DFT results

Ti2WRu6Al3 (P-3m1) | SCAN+rVV10 | electronic DOS in a window of about ±0.4 eV centered on the Fermi energy: 0.487 states/eV per atom
alpha′-Ga2S3 (Cc), tellurium on the sulfur site (Te_{S}) (site 2 of 3), sublattice concentration 1/18 | DD-RSH-CAM | calculated widest gap in the density of states around E_F: 2.518 eV | calculated electronic gap between occupied and empty levels: 2.518 eV [measured: undoped Ga2S3 (Cc): band gap = 2.8 eV]
θ-TaN | r2SCAN | unit-cell edge length a: 2.941 angstrom | unit cell dimension c: 2.889 angstrom [measured: a = 2.925, c = 2.876 Å (δ, WC type, N-deficient, TaN0.80-TaN0.90)]
1T-TiTe2, selenium on the tellurium site (Se_{Te}), sublattice concentration 1/18 | rev-vdW-DF2 | electronic DOS in a window of about ±0.4 eV centered on the Fermi energy: 0.534 states/eV per atom